Calculated properties

## alpha-quartz O2Si, substitutional Br impurity at the O site, charge +1
r2SCAN meta-GGA results
remark: such values missed their lab check
initial-state O 1s binding-energy shift from the perfect crystal (mean over 2 atoms 2.9 Å from the defect's centre): 1.29 eV
initial-state O 1s binding-energy shift from the perfect crystal (one atom 3.0 Å from the defect's centre, the lower in value of 2 sorts there): 0.69 eV
initial-state O 1s binding-energy shift from the perfect crystal (one atom 3.0 Å from the defect's centre, the higher in value of 2 sorts there): 1.44 eV
initial-state O 1s binding-energy shift from the perfect crystal (one atom 3.1 Å from the defect's centre, the 3rd highest in value of 3 sorts there): 0.74 eV
initial-state O 1s binding-energy shift from the perfect crystal (one atom 3.1 Å from the defect's centre, the 2nd highest in value of 3 sorts there): 0.89 eV
initial-state O 1s binding-energy shift from the perfect crystal (one atom 3.1 Å from the defect's centre, the highest in value of 3 sorts there): 1.33 eV